Calculated properties

## amorphous SiN:H (43 at.% Si, 31 at.% N and 26 at.% H, ρ = 1.986 g/cm³)
r2SCAN+rVV10 results
remark: a learned potential made the glass
phonon heat capacity Cv(500 K) in the harmonic approximation: 1.10 J/(g K)
phonon heat capacity Cv(600 K) in the harmonic approximation: 1.18 J/(g K)